* CuCdGaS3 [Cc], carriers: holes: HSE06 with spin-orbit coupling where it matters, averaged at 300 K, over all directions ⟨m$_h$*⟩ (HSE06) 0.86 m₀
* chalcopyrite AgGaSe$_2$: HSE06 with spin-orbit coupling where it matters, averaged at 300 K, over all directions ⟨m$_h$*⟩ (HSE06) 0.53 m₀
* AgIn2AsTe2 [I-4m2]: HSE06 with spin-orbit coupling where it matters, averaged at 300 K, over all directions ⟨m$_h$*⟩ (HSE06) 0.36 m₀
* In$_5$As$_3$Se$_3$ [Pmm2]: HSE06 with spin-orbit coupling where it matters, averaged at 300 K, over all directions ⟨m$_h$*⟩ (HSE06) 1.12 m₀